Sr2TiTaO6 [P4/mmm, tetragonal], +1.5% shear strain between [110] and [001] / r²SCAN / electronic density of states near the Fermi level (within about 0.2 eV): 0.213 states/eV per atom / E_strain: 0.791 meV/atom / τ: 1.364 GPa
Pt3S2Se4 [P-3m1, trigonal] / optB88-vdW (remark: doubtful: it includes the strain energy of another functional's geometry) / formation energy per atom: -0.38 eV/atom
Ir5B4 [P63/mmc, hexagonal] / PET-OMat-S (machine-learned potential) / formation energy per atom: -0.17 eV/atom
B2 NiMn [Pm-3m, cubic], -4.5% uniaxial strain along [111], other dimensions held / MACE-MPA-0 (machine-learned potential) / E_strain: 29.64 meV/atom / uniaxial stress σ (positive in tension): -17.91 GPa